Compound & Symmetry & System & Functional & Result \\
\hline
In$_{3}$AsSe$_{2}$S & Cm & - & HSE06+D3 & calculated energy gap 1.5 eV \\
Y$_{2}$Br$_{3}$ & C2/m & - & DFT-r2SCAN & m$_{h}$* along the heaviest direction 47.94 m₀; vertical energy spacing from the valence band edge to the next band below 0.48 eV; smallest vertical gap to the next band up among states near the conduction band edge 0.01 eV; smallest separation ΔE$_{min}$ to the next band for near-edge hole states 0.23 eV \\
ZrCl$_{3}$ & R$\bar{3}$c & - & r2SCAN, for the best-conducting or the mean polarisation & ħω at interband Im ε = 1 (best-conducting or mean polarization) 4.97 eV; lowest plasmon energy ħω_p (highest-conductivity or averaged polarization) 2.40 eV \\
CuYSeS & P3m1 & - & r2SCAN, averaged at 300 K & average hole effective mass 0.71 m₀ \\
BeP$_{2}$ & I4$_{1}$/amd & - & DFT-HSE06 & calculated energy gap 0.4 eV \\
SnCuSc & P6$_{3}$mc & element: Sn & r2SCAN, harmonic & RMS displacement of Sn along one axis at 298 K (r2SCAN) 0.074 Å \\
RhPtPbSb & P3m1 & - & PBEsol with the coupling to phonons & Sommerfeld coefficient 7.06 mJ/(mol K²) \\
TlSbSe$_{2}$ & C2/c & - & DFT-r2SCAN & m$_{h}$* along the heaviest direction 4.48 m₀; vertical energy spacing from the valence band edge to the next band below 0.22 eV; smallest vertical gap to the next band up among states near the conduction band edge 0.84 eV; smallest separation ΔE$_{min}$ to the next band for near-edge hole states 0.00 eV; highest conduction- or valence-band effective mass m* in any direction 4.48 m₀ \\